Calculated properties

Crystal  Symmetry  System  Theory  Result
ZnAlAsSe  R3m  -  r2SCAN+rVV10  flatness of the crystal's equilibrium form 1; mean surface energy of the equilibrium morphology 0.78 J/m²; sphericity of the equilibrium crystal shape 0.90
MgNi2Si2(001) surface  I4/mmm  ISPIN = 1  r2SCAN  WF 3.42 eV